DFT results

A freestanding 1.12 nm thick membrane with (101) surface orientation, made of copper dialuminide (CuAl2) (I4/mcm, tetragonal) (18-atomic-layer slab, Al-terminated on both sides, unrelaxed spacing of 0.34 Å to the subsurface Cu layer, ordered F adlayer of 4.3 atoms/nm² on the top surface) was studied in RPBE on rescaled r2SCAN geometries (remark: not checked against measurements; for the clean film: partly reconstructed from the ideal cut), where its energy of adsorption per fluorine atom from 1/2 F2, negative when bound, neglecting zero-point vibrations equals -4.08 eV.